DFT results

Task: estimate the r²SCAN result for B2 indium(II) telluride.
Answer: a-axis length 3.862 Å, density 6.990 g/cm³, ⟨d$_{NN}$⟩ 3.344 Å, minimum first-shell distance around Te 3.344 Å and maximum distance from Te to its first-shell neighbors 3.344 Å
When InTe (I4/mcm) is measured, the density is 6.29 g/cm³ (298 K).

Task: estimate the r²SCAN+D3(BJ) result for Ta$_{3}$SBr$_{7}$ in Cm, #8 (-1.5% uniaxial strain parallel to [010]).
Answer: a-axis length 12.33 Å, unit-cell edge length b 6.981 Å, unit-cell edge length c 8.795 Å, density 6.889 g/cm³, ⟨d$_{NN}$⟩ 2.549 Å and minimum first-shell distance around Ta 2.390 Å

Q: What does r²SCAN give for Y3PdNiCuSi3 in P-6 (+1.2% biaxial strain in the (0001) plane)?
A: The a-axis length is 7.020 Å, the unit-cell edge length c is 3.772 Å, the density is 5.979 g/cm³, the ⟨d$_{NN}$⟩ is 2.663 Å, the minimum first-shell distance around Pd is 2.788 Å and the maximum distance from Pd to its first-shell neighbors is 2.858 Å.

Task: estimate the HSE result for Cu$_{2}$MnHfS$_{4}$ in I-42m, #121 (-1% (010) biaxial strain).
Answer: a-axis length 7.793 Å, unit-cell edge length b 7.949 Å, unit-cell edge length c 10.64 Å, density 4.924 g/cm³, ⟨d$_{NN}$⟩ 2.356 Å and minimum first-shell distance around Hf 2.399 Å

Q: What does r²SCAN give for Ge3SeTe2 in Pmmn (+2.4% uniaxial strain along [100])?
A: The a-axis length is 4.256 Å, the unit-cell edge length b is 12.33 Å, the unit-cell edge length c is 6.028 Å, the density is 5.798 g/cm³, the ⟨d$_{NN}$⟩ is 2.728 Å and the mean ε$_{trans}$ is -0.160 %.

Task: estimate the rev-vdW-DF2 result for CdClI in P21/m.
Answer: a-axis length 6.702 Å, unit-cell edge length b 4.102 Å, unit-cell edge length c 6.938 Å, density 4.806 g/cm³, ⟨d$_{NN}$⟩ 2.758 Å and lattice angle β of the conventional cell 95.54 deg

Task: estimate the GGA-PBEsol result for Ga$_{4}$Al$_{3}$As$_{7}$ in C2, #5 (C2-ordered, unlike-pair fraction 62%).
Answer: a-axis length 12.72 Å, unit-cell edge length b 5.687 Å, unit-cell edge length c 8.993 Å, density 4.560 g/cm³, ⟨d$_{NN}$⟩ 2.461 Å and lattice angle β of the conventional cell 98.12 deg

Q: What does r²SCAN give for RbPdF6 in R-3m?
A: The a-axis length is 7.621 Å, the unit-cell edge length c is 7.452 Å, the density is 4.065 g/cm³ and the ⟨d$_{NN}$⟩ is 2.009 Å.